First-principles data

Compound	System	Functional	Remark	Result
bare Ru(0001)	ordered monolayer of the alkyne C8H6 (R-C≡CH → RCC* + ½ H2, R = phenyl), 4.54 molecules per nm², 2 per cell	rev-vdW-DF2	-	mean count of surface attachment bonds 6 per molecule; average adsorbate–substrate bond length d(C–Ru) 2.17 Å
bare α-Al2O3(0001) slab	ordered monolayer of C6H6O (R-OH → RO* + H*, R = phenyl, H* on a surface anion), packing density 2.56 molecules/nm², 1 per supercell	rev-vdW-DF2	-	mean count of surface attachment bonds 1 per molecule; length of the bond between the molecule's oxygen atom and the surface aluminum atom 1.78 Å
β-Si3N4(0001) with 6.0 OH and 6.0 NH per nm²	ordered monolayer of the aminosilane C16H21NSi (O-H* + R-SiMe2(NMe2) → O-SiMe2R* + HNMe2, R = biphenyl-4-yl), 2 molecules per nm², 1 per cell	rev-vdW-DF2	-	mean count of surface attachment bonds 1 per molecule; length of the bond between the molecule's silicon atom and the surface oxygen atom 1.68 Å
bare Cu2O(111) surface	ordered monolayer of the phosphonic acid C6H2F5O3P (R-PO(OH)2 → RPO3H* + H*, R = pentafluorophenyl, H* on a surface anion), packing density 3.23 molecules/nm², 2 per supercell	rev-vdW-DF2	a non-stoichiometric surface may be more stable; includes a rearrangement of the surface	mean count of surface attachment bonds 1 per molecule; average adsorbate–substrate bond length d(O–Cu) 1.85 Å
(111) face of bare copper	ordered monolayer of the sulfonic acid C6H6O3S (R-SO3H → RSO3* + ½ H2, R = phenyl), packing density 3.64 molecules/nm², 1 per supercell	rev-vdW-DF2	-	mean count of surface attachment bonds 2 per molecule; average adsorbate–substrate bond length d(O–Cu) 2.01 Å
bare TiN(100)	ordered monolayer of the carboxylic acid C13H10O2 (R-COOH → RCOO* + ½ H2, R = biphenyl-4-yl), 4.48 molecules per nm², 2 per cell	rev-vdW-DF2	-	mean count of surface attachment bonds 2 per molecule; average adsorbate–substrate bond length d(O–Ti) 2.06 Å
unmodified WO3(001) in the monoclinic phase	ordered monolayer of the amine C6H7N (R-NH2 → RNH2*, R = phenyl), packing density 1.84 molecules/nm², 1 per supercell	rev-vdW-DF2	-	mean count of surface attachment bonds 1 per molecule; length of the bond between the molecule's nitrogen atom and the surface tungsten atom 2.39 Å
bare Ta(110)	ordered monolayer of the thiol C2H6S (R-SH → RS* + ½ H2, R = ethyl), 3.72 molecules per nm², 2 per cell	rev-vdW-DF2	-	mean count of surface attachment bonds 4 per molecule; average adsorbate–substrate bond length d(S–Ta) 2.58 Å
(110) face of bare tungsten	ordered monolayer of the phosphonic acid C2H7O3P (R-PO(OH)2 → RPO3H* + ½ H2, R = ethyl), packing density 4.72 molecules/nm², 1 per supercell	rev-vdW-DF2	-	mean count of surface attachment bonds 3 per molecule; average adsorbate–substrate bond length d(O–W) 2.27 Å
(111)-oriented silicon passivated with one hydrogen atom on each topmost atom	ordered monolayer of the alkene C4H8 (Si-H* + R-CH=CH2 → Si-CH2CH2R*, R = ethyl), packing density 3.91 molecules/nm², 2 per supercell	rev-vdW-DF2	-	mean count of surface attachment bonds 1 per molecule; average adsorbate–substrate bond length d(C–Si) 1.92 Å
bare (101) surface of anatase TiO2	ordered monolayer of the sulfonic acid C6H6O3S (R-SO3H → RSO3* + H*, R = phenyl, H* on a surface anion), packing density 3.45 molecules/nm², 2 per supercell	rev-vdW-DF2	-	mean count of surface attachment bonds 1.5 per molecule; average adsorbate–substrate bond length d(O–Ti) 2.08 Å
(0001) face of α-quartz (SiO2) carrying 9.7 geminal silanol groups per square nanometre	ordered monolayer of the silanetriol C2H8O3Si (O-H* + R-Si(OH)3 → O-Si(OH)2R* + H2O, R = ethyl), packing density 3.25 molecules/nm², 2 per supercell	rev-vdW-DF2	the silanes aren't cross-linked	mean count of surface attachment bonds 1 per molecule; average adsorbate–substrate bond length d(Si–O) 1.66 Å